Simulation summary

According to PBEsol, AlBN2 (P-4m2) (+1.5% shear strain between [100] and [001]) has an energy relative to the unstrained cell of 1.200 meV/atom and a shear stress of 3.181 GPa.
At the HSE06+D3(BJ) level, Ti3S3Se2Te (#146) shows an energy of formation of -1.4 eV per atom.